## Bi2O2Te (P-3m1)
DFT (r2SCAN) results
shear modulus μ: 38 GPa
tensile modulus: 100 GPa

## Au4CdP12 (No. 14)
DFT (r2SCAN) results
shear modulus μ: 37 GPa
tensile modulus: 96 GPa